Compound	Case	Method	Remark	Activation free energy at 25 °C (largest rise from the reactants or any earlier minimum) [kJ mol⁻¹]
aqueous oxidation of the Si-H bond of Si(SiH3)(PH2)(OH)-H (a cluster model of silicon with phosphorus) by peracetic acid	+3 explicit H2O, 1 M etchant, 1-step oxidation, alternative to the lowest route found	PBE0-D3(BJ)/SMD//B3LYP-D4	this method missed its lab check	102.9